DFT results

Within r2SCAN+rVV10, an inhibitor layer of butylphosphonic acid (bound by BuPO3H2 → PC4H10O3* + ½ H2) on bare TaN(100), cubic phase, distorted (1.54 nm² supercell, coverage of 0.6 molecules/nm²) (remark: its electronic state is in doubt; r2SCAN+rVV10's magnetism here may be an artefact) is found to have an electronic work function (eWF) of 2.96 eV. An inhibitor layer of benzaldehyde (bound by benzaldehyde → benzaldehyde*) on bare TiN(100) (1.78 nm² cell, 0.6 molecules per nm²) was studied in r2SCAN+rVV10, where its electronic work function (eWF) equals 3.17 eV. An inhibitor layer of aniline (bound by aniline → C6H6N* + ½ H2) on W(110), with half a layer of O in threefold hollows (2×1) (1.70 nm² cell, 0.6 molecules per nm²) was studied in r2SCAN+rVV10, where its electronic work function (eWF) equals 4.49 eV. An inhibitor layer of (dimethylamino)trimethylsilane (bound by SiMe3(NMe2) → SiC5H14N* + ½ H2) on Ru(10-10) (clean surface) (0.92 nm² supercell, coverage of 1.1 molecules/nm²) was studied in r2SCAN+rVV10, where its electronic work function (eWF) equals 3.34 eV. An inhibitor layer of isopropanol (bound by iPrOH → C3H7O* + ½ H2) on Cu(111) (clean surface) (1.48 nm² supercell, coverage of 0.7 molecules/nm²) was studied in r2SCAN+rVV10, where its electronic work function (eWF) equals 4.48 eV.